First-principles data

| Crystal | Space group | Case | Theory | Result |
|---|---|---|---|---|
| orthorhombic cesium lead bromide | - | selenium substituting for bromine | r2SCAN+rVV10 | RT width of the acceptor PL band 0.49 eV; Huang–Rhys parameter S of the defect center 72.8 |
| trigonal Sr$_8$NaN$_4$I$_5$ | P$\bar{3}$m1, No. 164 | tellurium substituting for iodine | r2SCAN+rVV10 | RT width of the acceptor PL band 0.34 eV |
| orthorhombic AlZn$_2$CuTe$_4$ | Pnma, No. 62 | antimony substituting for tellurium | r2SCAN+rVV10 | RT width of the acceptor PL band 0.21 eV |